{"compound": "SnF₄ (001)", "system": "reaction Sn(CF3COO)* + 3 F* → Sn vacancy + SnF3(CF3COO)(g) at a top Sn atom (originally bonded to 6 F), 1.65 nm² cell", "method": "ωB97M-V//r2SCAN+rVV10", "remark": "not checked against measurements", "energy to desorb the etch product [eV]": 4.22}
{"compound": "β-ZrF₄ (100) surface", "system": "reaction Zr(OiPr)4* → Zr vacancy + Zr(OiPr)4(g) at a top Zr atom (originally bonded to 6 F), 1.54 nm² cell", "method": "RPBE//r2SCAN+rVV10", "remark": "not checked against measurements; a state may be metastable", "energy to desorb the etch product [eV]": 0.37}
{"compound": "chlorinated monoclinic HfO₂(1̄11) surface at a Cl coverage of 9.2 nm⁻²", "system": "reaction Hf(CNCH3)* + 4 Cl* → Hf vacancy + HfCl4(CNCH3)(g) at a top Hf atom (originally bonded to 4 O and 3 Cl), 1.31 nm² cell", "method": "ωB97M-V//r2SCAN+rVV10", "remark": "not checked against measurements; includes the strain of a crowded layer; may include a rearrangement of the surface", "energy to desorb the etch product [eV]": 2.38}
{"compound": "amorphous ZrF₄", "system": "reaction ZrI* + 3 F* → Zr vacancy + ZrF3I(g) at a top Zr atom (originally bonded to 6 F), 1.39 nm² cell", "method": "r2SCAN+rVV10", "remark": "not checked against measurements; one site of one small amorphous model", "energy to desorb the etch product [eV]": 2.91}
{"compound": "fivefold-coordinated site on the α-AlF₃ (011̄2) surface", "system": "reaction Al(tfac)* + 2 F* → Al vacancy + AlF2(tfac)(g) (tfac = trifluoroacetylacetonate) at a top Al atom (originally bonded to 5 F), 1.92 nm² cell", "method": "r2SCAN+rVV10", "remark": "not checked against measurements", "energy to desorb the etch product [eV]": 6.13}
{"compound": "ScF3(100) at its sixfold site", "system": "reaction ScBr* + 2 F* → Sc vacancy + ScF2Br(g) at a top Sc atom (originally bonded to 6 F), 1.62 nm² cell", "method": "r2SCAN+rVV10", "remark": "not checked against measurements; includes a rearrangement of the surface; the vacancy's form may be peculiar to r2SCAN+rVV10", "energy to desorb the etch product [eV]": 4.67}
{"compound": "NiF₂ (110)", "system": "reaction NiH2* → Ni vacancy + NiH2(g) at a top Ni atom (originally bonded to 5 F), 1.20 nm² cell", "method": "RPBE//r2SCAN+rVV10", "remark": "not checked against measurements; another spin state is close in energy", "energy to desorb the etch product [eV]": 3.51}
{"compound": "MnCl₂ (101̄4)", "system": "reaction Mn(C2H5)* + Cl* → Mn vacancy + MnCl(C2H5)(g) at a top Mn atom (originally bonded to 5 Cl), 1.58 nm² cell", "method": "rev-vdW-DF2//r2SCAN+rVV10", "remark": "not checked against measurements", "energy to desorb the etch product [eV]": 1.84}
{"compound": "fluorinated α-Al₂O₃ (0001) surface with an F coverage of 10.2 nm⁻²", "system": "reaction AlCl* + 2 F* → Al vacancy + AlF2Cl(g) at a top Al atom (originally bonded to 3 F and 3 O), in a rebuilt form of the surface, 1.37 nm² cell", "method": "r2SCAN+rVV10", "remark": "not checked against measurements; the surface has many rebuilt forms, and lower ones may exist", "energy to desorb the etch product [eV]": 4.99}
{"compound": "fluorinated m-HfO₂(1̄11) with 18.3 F/nm²", "system": "reaction Hf(CH3COO)4* → Hf vacancy + Hf(CH3COO)4(g) at a top Hf atom (originally bonded to 6 F; already out on the surface, 6.3 Å from its lattice site), in a rebuilt form of the surface, 1.31 nm² cell", "method": "rev-vdW-DF2//r2SCAN+rVV10", "remark": "not checked against measurements; crowded by its periodic images; includes a rearrangement of the surface; the surface has many rebuilt forms, and lower ones may exist; the surface is metastable, as it has a lower form", "energy to desorb the etch product [eV]": 3.51}
{"compound": "BaF₂ (111)", "system": "reaction BaCl* + F* → Ba vacancy + BaFCl(g) at a top Ba atom (originally bonded to 7 F), 1.48 nm² cell", "method": "RPBE//r2SCAN+rVV10", "remark": "not checked against measurements", "energy to desorb the etch product [eV]": 4.20}
{"compound": "ZnF₂(110) plus one ZnF₂ unit", "system": "reaction Zn(OCH3)2* → Zn(OCH3)2(g) at the added Zn atom (originally bonded to 5 F), 1.65 nm² cell", "method": "ωB97M-V//r2SCAN+rVV10", "remark": "not checked against measurements", "energy to desorb the etch product [eV]": 2.98}
{"compound": "LaCl3(10-10)", "system": "reaction La(Me2amd)2* + Cl* → La vacancy + LaCl(Me2amd)2(g) (Me2amd = N,N'-dimethylacetamidinate) at a top La atom (originally bonded to 8 Cl), 1.96 nm² cell", "method": "rev-vdW-DF2//r2SCAN+rVV10", "remark": "not checked against measurements", "energy to desorb the etch product [eV]": 4.21}
{"compound": "fluorinated anatase TiO₂(101) surface bearing 10.3 F per nm²", "system": "reaction Ti(Me2amd)* + 3 F* → Ti vacancy + TiF3(Me2amd)(g) (Me2amd = N,N'-dimethylacetamidinate) at a top Ti atom (originally bonded to 4 O and 2 F), 1.16 nm² cell", "method": "rev-vdW-DF2//r2SCAN+rVV10", "remark": "not checked against measurements", "energy to desorb the etch product [eV]": 3.02}
{"compound": "amorphous HfOF2", "system": "reaction HfI3* + F* → Hf vacancy + HfFI3(g) at a top Hf atom (originally bonded to 6 F), 1.39 nm² cell", "method": "HSE06-D3(BJ)//r2SCAN+rVV10", "remark": "not checked against measurements; a state may be metastable; one site of one small amorphous model", "energy to desorb the etch product [eV]": 2.52}
{"compound": "pristine CoO(100) surface", "system": "reaction CoCl2(NH3)2* + 2 H* (on O) → Co vacancy holding 2 H + CoCl2(NH3)2(g) at a top Co atom (originally bonded to 5 O), 1.42 nm² cell", "method": "HSE06-D3(BJ)//r2SCAN+rVV10", "remark": "not checked against measurements; a structure isn't fully relaxed; another spin state is close in energy", "energy to desorb the etch product [eV]": 2.32}